DFT results

[harmonic transition-state theory on optB88-vdW//rev-vdW-DF2] elementary step Rh(CH₃)F₅* + * → RhF₅* + CH₃* on Rh(111) (remark: the same calculation in rev-vdW-DF2 missed its lab check on barriers; a much lower path may exist): log10 of the forward rate constant in s⁻¹ (200 °C) = -1.8, log10 of the forward rate constant in s⁻¹ (300 °C) = 0.6, log10 of the forward rate constant in s⁻¹ (400 °C) = 2.2, log10 of the backward rate constant in s⁻¹ (300 °C, per site at unit coverages) = -2.6
[harmonic transition-state theory on RPBE//rev-vdW-DF2] reaction MoCl₅* + Al* → MoCl₄* + AlCl* on the Mo(110) surface (remark: close to its periodic image, so may depend on the cell's size; only an estimate, as no saddle converged; further bonds break past the saddle): log10 of the forward rate constant in s⁻¹ (200 °C, per site at unit coverages) = 7.6, log10 of the forward rate constant in s⁻¹ (300 °C, per site at unit coverages) = 8.5, log10 of the forward rate constant in s⁻¹ (400 °C, per site at unit coverages) = 9.1, log10 of the backward rate constant in s⁻¹ (300 °C, per site at unit coverages) = -4.7
[harmonic transition-state theory on optB88-vdW//rev-vdW-DF2] reaction Ru(CH2CHCHCH2)(PhEt)* → Ru(CH2CHCHCH2)* + PhEt* on Ru(0001) precovered with 0.6 PhEt per nm², 1.59 nm² cell, PhEt: ethylbenzene (remark: the same calculation in rev-vdW-DF2 missed its lab check on clean surfaces' barriers; may be too fast, as any rise to the separated fragments isn't counted): log10 of the forward rate constant in s⁻¹ (200 °C) = 12.0, log10 of the forward rate constant in s⁻¹ (300 °C) = 12.2, log10 of the forward rate constant in s⁻¹ (400 °C) = 12.4, log10 of the reaction probability per collision from the gas (300 °C, if the layer doesn't block it) = 0.0
[harmonic transition-state theory on r²SCAN+rVV10//rev-vdW-DF2] dissociation of adsorbed cyclo[CH(SiCl₂)CHCHCHCH] into adsorbed Cp and adsorbed SiCl₂ on Si-terminated C54-TiSi₂(111) (remark: the same calculation in rev-vdW-DF2 missed its lab check on barriers): log10 of the forward rate constant in s⁻¹ (200 °C) = 8.2, log10 of the forward rate constant in s⁻¹ (300 °C) = 9.0, log10 of the forward rate constant in s⁻¹ (400 °C) = 9.5
[harmonic transition-state theory on rev-vdW-DF2] reaction CHC* + O* → C2* + OH* on the Ir(111) surface (remark: this method missed its lab check on barriers): log10 of the forward rate constant in s⁻¹ (200 °C, per site at unit coverages) = -3.0, log10 of the forward rate constant in s⁻¹ (300 °C, per site at unit coverages) = -0.1, log10 of the forward rate constant in s⁻¹ (400 °C, per site at unit coverages) = 1.9, log10 of the backward rate constant in s⁻¹ (300 °C, per site at unit coverages) = 8.0
[harmonic transition-state theory on optB88-vdW//rev-vdW-DF2] elementary step SiI₃CH₃* + * → CH₃* + SiI₃* on Cu(111) (remark: the same calculation in rev-vdW-DF2 missed its lab check on barriers; the path may rise further; only an estimate, as no saddle converged; further bonds break past the saddle): log10 of the forward rate constant in s⁻¹ (200 °C) = 11.8, log10 of the forward rate constant in s⁻¹ (300 °C) = 11.8, log10 of the forward rate constant in s⁻¹ (400 °C) = 11.9, log10 of the backward rate constant in s⁻¹ (300 °C, per site at unit coverages) = 11.0, log10 of the reaction probability per collision from the gas (300 °C) = 0.0